Computed values

With r²SCAN+rVV10, we obtain for Sn$_5$O$_6$ (tin oxide) (P2$_1$/c, monoclinic) a theoretical bandgap energy of 1.8 eV.

With DFT-r2SCAN, we obtain for TiRuTe (titanium ruthenium telluride) (F$\bar{4}$3m, cubic) (+1.5% biaxial strain parallel to (111)) a lattice parameter a of 6.138 angstrom, a mass density of 7.949 g/cm^3, an average nearest-neighbor distance ⟨d$_{NN}$⟩ of 2.613 angstrom, a shortest Ru–neighbor distance in the first coordination shell of 2.598 angstrom, a maximum first-shell bond length around ruthenium of 2.677 angstrom and a strain perpendicular to the (111) plane of -1.466 %.

With DFT-PBE, we obtain for CoPdF$_4$ (cobalt palladium fluoride) (Cmmm, orthorhombic) (+1.5% biaxial strain parallel to (001)) a net spin moment of 0.2 μB per atom.

Calculations on Zr$_3$GeO$_8$ (Amm2, orthorhombic) with DFT-HSE06 yield a theoretical bandgap energy of 4.1 eV.

Calculations on intermetallic PtFe (R$\bar{3}$m, rhombohedral) (biaxially strained by -3% in the (0001) plane, cell otherwise fixed) with DFT-PBEsol (remark: not the ground state; doubtful) yield a strain energy of 45.98 meV/atom.

Calculations on PdTe2 (P-3m1) (+3.38% shear strain between [1-100] and [0001]) with optB88-vdW yield a theoretical bandgap energy of 0.0 eV. In experiments on unstrained PdTe2 (C6, P-3m1), the band gap is 0 eV (a metal, no gap).

With DFT (LDA), we obtain for ScSbSe$_2$Te (R3m, rhombohedral) (uniaxially strained by +2.25% along [1$\bar{1}$00], zero transverse strain) a harmonic average of the effective mass of holes over crystal directions of 0.351 m_0, a strain energy of 3.609 meV/atom and a stress along the uniaxial loading direction (positive for tension) of 1.950 GPa.

Calculations on W$_2$MoTaN$_4$ (tungsten molybdenum tantalum nitride) (P3m1, trigonal) (uniaxial strain ∥ [1$\bar{1}$00]: -3.6%) with DFT-r2SCAN yield a DOS within ~0.2 eV of E$_F$ of 0.295 states/eV per atom.

With DFT (LDA), we obtain for intermetallic Fe$_2$PtCo (I4/mmm, tetragonal) a DOS within ~0.2 eV of E$_F$ of 1.222 states/eV per atom, an average band velocity magnitude at E$_F$ of 2.857 10⁵ m/s, a spin polarization ratio near the Fermi energy of -14.08 % and a max. atomic spin moment m$_s$ of 2.501 Bohr magnetons.

Calculations on ZrGeSiO6 (P2) (at 10 GPa) with DFT-PBE yield a lattice parameter a of 5.081 angstrom, a length of lattice vector b of 6.181 angstrom, a unit cell dimension c of 5.456 angstrom, a mass density of 3.190 g/cm^3, an average nearest-neighbor distance ⟨d$_{NN}$⟩ of 1.676 angstrom and a shortest Ge–neighbor distance in the first coordination shell of 1.714 angstrom.

Calculations on CaSrSn$_2$O$_6$ (calcium strontium tin oxide) (P4/mmm, tetragonal) with r²SCAN+D3(BJ) (remark: doubtful: it includes the strain energy of another functional's geometry) yield a formation energy per atom of -2.5 eV per atom.

Calculations on Sc$_2$LaAlO$_6$ (scandium lanthanum aluminum oxide) (R3, rhombohedral) (at 12 gigapascals) with DFT-PBE yield an atomic volume of 11 Å3/atom.

Calculations on Heusler MgNi$_2$In with PET-OMat-S (machine-learned potential) yield an atomic volume of 15 Å3/atom.

With PET-OMAD-S (machine-learned potential), we obtain for Sc$_2$SeTe$_2$ (P$\bar{6}$m2, hexagonal) (-1% biaxial strain parallel to (0001)) a strain energy of 2.779 meV/atom and a mean in-plane stress σ$_∥$ (positive = tensile) of -1.539 GPa.

With DFT (LDA), we obtain for intermetallic W$_2$Ni$_3$Co$_3$ (Amm2, orthorhombic) (keeping the W$_2$Rh$_3$Co$_3$ lattice) a DOS within ~0.2 eV of E$_F$ of 0.883 states/eV per atom and a max. atomic spin moment m$_s$ of 0.001 Bohr magnetons.

With DFT (LDA), we obtain for intermetallic Ni$_2$AgAl (Fm$\bar{3}$m, cubic) a DOS within ~0.2 eV of E$_F$ of 0.550 states/eV per atom and an average band velocity magnitude at E$_F$ of 5.479 10⁵ m/s.